Cd3SSe2 (Cm), P substituting for S (site 1 of 2), 1 in 6 by DFT (r2SCAN) => lattice parameter a 15.82 Å, lattice parameter b 4.284 Å, lattice constant c 10.18 Å, average distance from the impurity site to the 4 nearest atoms 2.512 Å, volumetric strain based on volume per atom 0.021 %